Computed values

Compound & Space group & System & Theory & Remark & Result \\
\hline
single Al adatom on H-terminated Si(111) (one H per surface Si atom) & - & - & transition-state theory on HSE06//r2SCAN+rVV10 with r2SCAN+rVV10's prefactor & the same calculation in r2SCAN+rVV10 missed its lab check on barriers; the adatom is only metastable, as it can react with the surface; the program warned about an electronic state; only a scale, as the barrier is under 3 kT & single-path hopping rate in the most favourable direction at 25 °C 2.2e+11 s⁻¹; single-path hopping rate in the most favourable direction at 100 °C 3.5e+11 s⁻¹; single-path hopping rate in the most favourable direction at 250 °C 6e+11 s⁻¹; single-path hopping rate in the most favourable direction at 400 °C 8e+11 s⁻¹ \\
unsupported (111) nanosheet comprising 5 cationic layers of orthorhombic Pca21-ZrO$_2$ & - & polar along c, peroxide formed by adding 4 O to each face of the 46 Å² cell & r2SCAN+rVV10 & not checked against measurements & bond length averaged over cation layer 1 counting inward from the face toward which the polarization points 2.160 angstrom; bond length averaged over cation layer 2 counting inward from the face toward which the polarization points 2.135 angstrom; bond length averaged over cation layer 3 counting inward from the face toward which the polarization points 2.136 angstrom; bond length averaged over cation layer 4 counting inward from the face toward which the polarization points 2.128 angstrom; bond length averaged over cation layer 5 counting inward from the face toward which the polarization points 2.162 angstrom \\
bare MgO(100) & - & F atom (bonded to 4 Mg of the surface) of reacted F2 (split into 2 × F (on Mg)), coverage 0.71 per nm² & r2SCAN ΔSCF on r2SCAN+rVV10 geometries & not checked against measurements; other products may be lower & F 1s core-electron binding energy shift (ΔCEBE) relative to F bound to F in an isolated F$_2$ molecule -6.91 eV; initial-state F 1s CLS vs F bonded to F in F$_2$(g) -4.59 eV; final-state contribution to the F 1s core-level shift relative to F bonded to F in gas-phase F$_2$ -2.32 eV \\
Ta(CH$_3$)Cl surface species on an Al$_3$Ta(110) slab with aluminum termination & - & - & r2SCAN+rVV10//rev-vdW-DF2 & the same calculation in rev-vdW-DF2 missed its lab check & formation energy (reference phases: Ta(s), CH$_4$(g), HCl(g), H$_2$(g)) -0.25 eV \\
Cu3Au-type Cu$_3$Pd & - & J ∥ [001] on (110), single crystal, Fuchs-Sondheimer-type diffuse surfaces with p = 0 & r2SCAN + a Boltzmann size-effect model & not checked against measurements; its bulk resistivity comes from a calculation that missed its lab check & resistivity at 295 K for a film thickness of 5 nm 11.2 μΩ cm; resistivity at 295 K for a film thickness of 10 nm 7.13 μΩ cm; resistivity at 295 K for a film thickness of 20 nm 4.92 μΩ cm \\
dissociation of HfCl$_2$* into HfCl* and Cl* on the Si-terminated HfSi(210) surface (lattice parameters b < c < a) & - & - & rev-vdW-DF2 & this method missed its lab check & transition-state energy relative to the adsorbed reactant 1.35 eV \\
gas-phase dissociative electron attachment e⁻ + MoCp(allyl)(CO) → MoCp(CO)⁻ + allyl & - & - & ωB97M-V//ωB97X-D3(BJ) & not checked against measurements; a ground state's spin is unsure & thermochemical threshold E$_{th}$(0 K) 2.65 eV \\
SiH$_3$(NiPr$_2$) adsorbed on H-terminated 4H-SiC(0001), with one H on each top Si atom & - & intact molecule, surface coverage 1.02 nm^-2 & RPBE-D3//r2SCAN+rVV10 & not checked against measurements & adsorption energy, negative when adsorption is favourable -0.44 eV \\
CH$_2$NCHC(CH$_2$)O* on Cu(111) & - & - & rev-vdW-DF2 & - & shortest C–Cu bond length between adsorbate and surface 2.10 angstrom; shortest N–Cu bond length between adsorbate and surface 2.08 angstrom; shortest O–Cu bond length between adsorbate and surface 1.97 angstrom; longest C–N bond in the adsorbed species 1.37 angstrom; longest intra-adsorbate C-C bond length 1.47 angstrom; length of the C–O bond in the adsorbed state 1.29 angstrom \\
clean TiN (100) facet & - & TiCl4 adsorbed on a full inhibitor layer of butanethiol (bound by BuSH → C4H9S* + ½ H2; 5.6 per nm²), less one molecule per cell,, supercell area 1.78 nm², p$_{gas}$ = 10 Pa & transition-state theory on rev-vdW-DF2//r2SCAN+rVV10 & not checked against measurements; its electronic state is in doubt; the reference layer relaxed to a lower form; with estimated vibrations & log10 of the equilibrium fractional coverage of the molecular (non-dissociated) precursor state at 250 °C, ignoring its reactions -9.1 \\
O vacancy with added N near the amorphous SiO$_2$/amorphous InGaZnO$_4$ interface (model 2) & - & z = 1.7 Å into amorphous SiO$_2$, with z = 0 at interface 1 & HISS & one site in one model; the same calculation in HSE06 missed its lab check & +2/+1 trap level above the valence band edge of amorphous InGaZnO$_4$ 1.39 eV; +1/0 trap level above the valence band edge of amorphous InGaZnO$_4$ 1.72 eV; 0/-1 trap level above the valence band edge of amorphous InGaZnO$_4$ 3.16 eV \\
Mo & Im$\bar{3}$m, no. 229 & Ru solute atom at the (110) surface, unreconstructed vicinal (5 4 $\bar{1}$) surface, steps along [1$\bar{1}$1], terrace width 11.5 Å, one Ru per 8.1 Å of step length, Ru substituting for a surface-layer Mo atom in the middle of the terrace & PBEsol & converged only to about 0.04 eV & WF shift vs. the pristine surface 0.00 eV \\